compound; space group; method; result
Al2PbTe4; I422; PBEsol; "shear modulus (Hill average) 16.17 GPa; Young's modulus (Hill average) 41.60 GPa; elastic constant C11 41.77 GPa; elastic constant C12 27.56 GPa; elastic constant C13 19.56 GPa"
Co3V; I4/mmm; MACE-MPA-0 (machine-learned potential); "shear modulus (Hill average) 105.8 GPa; Young's modulus (Hill average) 273.9 GPa; elastic constant C11 319.2 GPa; elastic constant C12 177.1 GPa; elastic constant C13 171.8 GPa; elastic constant C33 311.2 GPa"